DFT results

O vacancy in SrHg2O2Cl2 (space group P21/c) (site 4e at 0.15 0.68 0.73) was studied in DFT-HSE06 (remark: further charges may be stable), where its E(2+/0) - E_VBM equals 1.46 eV and its E_CBM - E(2+/0) equals 1.62 eV.

Within DD-RSH-CAM, a F-for-O substitution (FO) in triclinic Hf2ON2 (space group No. 1) (1a site at (0.52, 0.99, 0.7)) (remark: further charges may be stable) is found to have an E(+/-) - E_VBM of 3.52 eV and an E_CBM - E(+/-) of 0.03 eV.